| Formula | System | Method | Remark | Onset of the O K-edge absorption (where the cross-section reaches 0.25 Mb) [eV] | Centroid of the O K-edge absorption (over 528 to 548 eV) [eV] | Peak energy of the O K-edge absorption (1st of 3 peaks) [eV] | Peak energy of the O K-edge absorption (2nd of 3 peaks) [eV] | Peak energy of the O K-edge absorption (3rd of 3 peaks) [eV] |
|---|---|---|---|---|---|---|---|---|
| amorphous InGaZnO4 (a-InGaZnO4) | O atom (neighbours Ga at 1.82 Å (which has 4 O), Zn at 1.93 Å (4 O), In at 2.11 Å (5 O)), defect-free, quenched sample 4, 1 eV broadening, energy scale calibrated to ZnO's measured peak | LAK with a full core hole on r2SCAN geometries | such values missed their lab check; a learned potential made the glass | 532.11 | 538.57 | 535.5 | 538.5 | 545.1 |